formula & case & functional & remark & result \\
\hline
vacuum-separated HfO₂ (-101) slab containing 8 cation layers and constructed from the monoclinic structure (space group P21/c) & 2×1 cell, bare & r2SCAN on r2SCAN+rVV10 geometries & not checked against measurements & surface energy per unit area (mean of both faces) 1.62 J/m²; ΔE vs. bulk monoclinic (P21/c) 437.3 meV per cation; abs(E_vac(top face) − E_vac(bottom face)) 0.00 eV \\
vacuum-separated ZrO₂ (010) slab containing 6 cation layers and constructed from the monoclinic structure (space group P21/c) & in-plane lattice relaxed, with areas as cut, bare & PBEsol on r2SCAN+rVV10 geometries & not checked against measurements & surface energy per unit area (mean of both faces) 1.28 J/m²; ΔE vs. bulk monoclinic (P21/c) 355.9 meV per cation; abs(E_vac(top face) − E_vac(bottom face)) 0.00 eV \\
unsupported 4-cation-layer (101) slab cleaved from ferroelectric o-Hf₀.₅Zr₀.₅O₂ (Pca21) & polar axis c, Hf and Zr in alternate planes, 1×2 cell, with 1 × (O²⁻ added on the positive face and O²⁻ taken off on the negative face) per 74 Å² cell & HSE06 on r2SCAN+rVV10 geometries & not checked against measurements; it may have no barrier to the lower form; only metastable & surface energy per unit area (mean of both faces) 1.67 J/m²; ΔE vs. bulk monoclinic (P21/c) 1024.9 meV per cation; reaction energy per pair of charges placed on the surfaces, relative to the clean slab (negative if favourable) -0.197 eV; vacuum-level shift on going from the negatively to the positively polarised face 0.19 eV; ionisation energy change ΔIE from the bare film (bulk band-edge reference, two-face average) 0.24 eV \\